Simulation summary

The (1 1 0) surface of NaCl (9.9 Å film) was studied in PBE+D3, where its surface energy equals 0.50 J/m². In experiments on NaCl (Fm-3m), the surface energy is 0.3 J/m² (in air, splitting). The (0 1 0) surface of Pb$_{3}$GeSn$_{2}$ (Imm2, no. 44) (13.9 Å film) was studied in PBEsol+D3(BJ) (remark: doubtful: it includes the strain energy of another functional's geometry), where its surface energy equals 0.72 J/m². Within PBE, the (10$\bar{1}$0) surface of InTe (P6$_{3}$/mmc, no. 194) (11.2 Å film) is found to have a surface energy of 0.23 J/m². Within r²SCAN, the (110) surface of RhPtAl2 (P4/mmm) (8.8 Å film) (remark: doubtful: it includes the strain energy of another functional's geometry) is found to have a surface energy of 1.31 J/m². The (100) surface of SiO2 (I41/amd) (7.0 Å film) was studied in r²SCAN, where its surface energy equals 1.38 J/m². Measurements on SiO2 (amorphous) find a mean surface energy of 0.259 J/m² (296 K, heat of solution). The (111) surface of Tl2SnCl6 (Fm-3m) (11.9 Å film) was studied in PET-MAD-S 1.6 (machine-learned potential), where its surface energy equals 0.08 J/m². The (0 0 1) surface of HfBa$_{2}$O$_{4}$ (I4/mmm, no. 139) (20.4 Å film) was studied in SevenNet-l3i5+D3(BJ) (machine-learned potential), where its surface energy equals 0.70 J/m². The (100) surface of WMoGe2Si2 (C2/m) (4.0 Å film) was studied in BLYP (remark: doubtful: it includes the strain energy of another functional's geometry), where its surface energy equals 0.92 J/m². Within r²SCAN+D3(BJ), the (100) surface of SnSiO4 (I-4) (5.3 Å film) (remark: doubtful: it includes the strain energy of another functional's geometry) is found to have a surface energy of 0.70 J/m². The (1 0 0) surface of trirutile MgSb$_{2}$O$_{6}$ (4.7 Å film) was studied in r²SCAN, where its surface energy equals 1.51 J/m². Within MACE-MPA-0+D3(BJ) (machine-learned potential), the (11-20) surface of Li2TaSbO6 (R-3) (5.2 Å film) is found to have a surface energy of 1.21 J/m². The (0 0 1) surface of CuCa$_{2}$O$_{3}$ (Immm, no. 71) (6.0 Å film) was studied in PBEsol, where its surface energy equals 0.85 J/m². The (0 0 1) surface of Al$_{2}$NiCo (P2$_{1}$, no. 4) (9.1 Å film) was studied in vdW-DF2 (remark: doubtful: it includes the strain energy of another functional's geometry), where its surface energy equals 2.02 J/m². The (1 1 0) surface of FeMn (P4/mmm, no. 123) (10.3 Å film) was studied in MACE-MPA-0 (machine-learned potential), where its surface energy equals 2.82 J/m². Within PBEsol, the (11$\bar{2}$0) surface of RbO$_{3}$Br (R3m, no. 160) (9.2 Å film) is found to have a surface energy of 0.18 J/m². Within PBE, the (1 1 0) surface of Al$_{2}$CuCo (P4/mmm, no. 123) (6.1 Å film) (remark: doubtful: it includes the strain energy of another functional's geometry) is found to have a surface energy of 1.52 J/m².